1. KLaRu2S6 (P4/mmm): PBE formation energy from the elements -0.70 eV per atom
2. Cs2 Nb1 O6 Ta1 (Fm-3m, No. 225): PBEsol formation energy from the elements -2.46 eV per atom
3. MnNiSiO4 (Pnma): PBE+U formation energy from the elements -2.33 eV per atom
4. Al1 N1 Zr3 (Pm-3m, No. 221): PET-OMat-S (machine-learned potential) formation energy from the elements -0.94 eV per atom
5. Hf2 O10 Ti1 Zr2 (R-3m, No. 166): AM05 (remark: doubtful: it includes the strain energy of another functional's geometry) formation energy from the elements -3.37 eV per atom
6. C2 Nb3 (P6_3/mmc, No. 194): PET-OMat-S (machine-learned potential) formation energy from the elements -0.36 eV per atom
7. Al4 As2 P1 Sb1 (Pm, No. 6): PBE+D3(BJ) (remark: doubtful: it includes the strain energy of another functional's geometry) formation energy from the elements -0.33 eV per atom
8. Co1 Ru1 Si4 (P4/mmm, No. 123): AM05 formation energy from the elements -0.47 eV per atom
9. Hf1 Si4 Ta2 Zr1 (Pmm2, No. 25): MS2 (remark: doubtful: it includes the strain energy of another functional's geometry) formation energy from the elements -0.28 eV per atom
10. N2 Nb1 Ti1 (I4_1/amd, No. 141): PET-OMAD-S (machine-learned potential) formation energy from the elements -1.57 eV per atom
11. Ge1 Sb2 Se4 (I-4m2, No. 119): PBEsol formation energy from the elements -0.17 eV per atom
12. O4 Sn3 Zn1 (Cm, No. 8): PBEsol (remark: doubtful: it includes the strain energy of another functional's geometry) formation energy from the elements -1.16 eV per atom
13. B2 Eu1 Os2 (Fddd, No. 70): PBE+U formation energy from the elements -0.21 eV per atom
14. S3 Se1 W1 Zr1, 2D slab: PBEsol formation energy from the elements -0.98 eV per atom
15. Co7 Ge2 Si2 (P3m1, No. 156): LDA formation energy from the elements -0.31 eV per atom
16. In1 S1 (P6_3/mmc, No. 194), atoms initially in the NiAs-type arrangement: PBE+D3(BJ) formation energy from the elements -0.49 eV per atom; vs expt.: In1 S1 (Pnnm): formation enthalpy -138 kJ/mol